{"formula": "Fe5Co6Ge", "sg": "Immm", "xc": "DFT (PBEsol)", "density of states within about 0.4 eV of the Fermi level [states/eV per atom]": 0.869, "spin polarisation near the Fermi level [%]": -57.58, "largest spin moment on one atom [μB]": 2.790}
{"formula": "rhombohedral La2PTe", "sg": "R3m, No. 160", "case": "neutral Te self-interstitial, 28-site supercell", "xc": "r2SCAN+rVV10", "density of states within about 0.4 eV of the Fermi level [states/eV per atom]": 0.419}
{"formula": "Ti3Mn8Al", "sg": "P3m1", "xc": "EV93", "density of states within about 0.4 eV of the Fermi level [states/eV per atom]": 1.137}
{"formula": "Sr2CdAg4Ga3", "sg": "P-4m2", "xc": "DFT (PBEsol)", "density of states within about 0.4 eV of the Fermi level [states/eV per atom]": 0.512}
{"formula": "orthorhombic zirconium monogermanide", "sg": "Pnma, No. 62", "case": "Hf at the Zr position, substitution level 1/16", "xc": "N12", "remark": "doubtful: the average over energy may be far from the value at the Fermi level itself, and can even change the other way", "density of states within about 0.4 eV of the Fermi level [states/eV per atom]": 0.324}
{"formula": "hexagonal Mn3Fe3Ge2", "sg": "P-6m2, No. 187", "xc": "r2SCAN meta-GGA", "density of states within about 0.4 eV of the Fermi level [states/eV per atom]": 0.724, "spin polarisation near the Fermi level [%]": -34.11, "largest spin moment on one atom [μB]": 3.418}
{"formula": "orthorhombic Sc3As2", "sg": "Pnma, No. 62", "xc": "HSE06 hybrid DFT", "density of states within about 0.4 eV of the Fermi level [states/eV per atom]": 0.514}
{"formula": "trigonal CaIrSn", "sg": "P31m, No. 157", "case": "neutral vacant Ir site (next to 3 Ca and 6 Sn), 27-site supercell", "xc": "revTPSS", "density of states within about 0.4 eV of the Fermi level [states/eV per atom]": 0.568}